Computed values

Formula  Space group  System  Functional  Remark  Result
tetragonal Fe1 Ge1 Mo1 O6  P4₂nm  for T = 300 K  r²SCAN+U  -  median mean free path Λ of thermal energy carriers 56 nm; median vg of heat-carrying phonons 4.1 km s⁻¹; κ-weighted median phonon relaxation time 11 ps
β-silver aluminium oxide  -  conduction electrons  HSE06+SOC  -  thermopower S with 1e+18 carriers/cm³ at 300 K -373 μV K⁻¹; thermopower S with 1e+19 carriers/cm³ at 300 K -186 μV K⁻¹; thermopower S with 1e+20 carriers/cm³ at 300 K -55 μV K⁻¹
rhombohedral Fe1 Mg2 O6 Ta1  R3  -  r²SCAN+U  -  phonon free energy Fph(50 K) 71 meV atom⁻¹; phonon free energy Fph(100 K) 70 meV atom⁻¹; phonon free energy Fph(200 K) 63 meV atom⁻¹; phonon free energy Fph(298 K) 50 meV atom⁻¹; phonon free energy Fph(600 K) -27 meV atom⁻¹; phonon free energy Fph(1000 K) -184 meV atom⁻¹
monoclinic Cu2 Hg1 Se1 Sn1 Te3  Cm  for T = 300 K  r²SCAN+rVV10  -  κL along a 2.2 W/mK; κ_lat (b axis) 2.2 W/mK; κL along c 1.8 W/mK
orthorhombic B1 Ba3 P1 S7  Pnma  for T = 300 K  r²SCAN+rVV10  -  lattice contribution to the thermal conductivity along a within one grain of size 100 nm 0.55 W/mK; b-axis κph within one 100 nm crystallite 0.71 W/mK; intragranular κ_lat along the c axis (grain size 100 nm) 0.53 W/mK
tetragonal ordered Cd₀.₈Zn₀.₂O  I4  positive charge carriers (holes)  r²SCAN+SOC  The undoped crystal's own electrons and holes change the coefficient by 10 μV/K or more up to 10¹⁹ per cm³ at 300 K, up to 10²⁰ at 600 K and up to 10²⁰ at 900 K, and the second set's often at heavier doping and lower temperature too. Those values, of which some even have their sign reversed, hang on the gap, and on giving electrons and holes the same relaxation time. r2SCAN usually makes a gap too narrow. HSE06 gives these bands a gap of 1.05 eV  thermopower S with 1e+18 carriers/cm³ at 300 K 210 μV K⁻¹; thermopower S with 1e+19 carriers/cm³ at 300 K 504 μV K⁻¹; thermopower S with 1e+20 carriers/cm³ at 300 K 323 μV K⁻¹; thermopower S with 1e+21 carriers/cm³ at 300 K 167 μV K⁻¹
BaGa2Ge2O8  P21/c  at 300 K  r2SCAN  -  lattice contribution to the thermal conductivity along a within one grain of size 100 nm 1.8 W/mK; b-axis κph within one 100 nm crystallite 1.7 W/mK; intragranular κ_lat along the c axis (grain size 100 nm) 1.5 W/mK
monoclinic Se4 Te1 Zr1  P2/m  for T = 300 K  r²SCAN+rVV10  -  lattice contribution to the thermal conductivity along a within one grain of size 100 nm 0.61 W/mK; b-axis κph within one 100 nm crystallite 3.1 W/mK; intragranular κ_lat along the c axis (grain size 100 nm) 2.6 W/mK